First-principles data

crystal & symmetry & theory & result & experiment \\
\hline
ZrO2 & Pnma & r²SCAN+rVV10 & theoretical density 5.76 g/cm3; cohesive energy (E_coh) 7.67 eV atom⁻¹ & ZrO2 (monoclinic, P21/c): cohesive energy 7.562 eV per atom (0 K); ZrO2 (phase not stated): density 6.1 g/cm³ (ceramic, approximate value) \\
LiHg2 & #191 & r2SCAN & theoretical density 10.56 g/cm3; cohesive energy (E_coh) 1.08 eV atom⁻¹; Fermi-level density of states 0.302 per eV per atom & - \\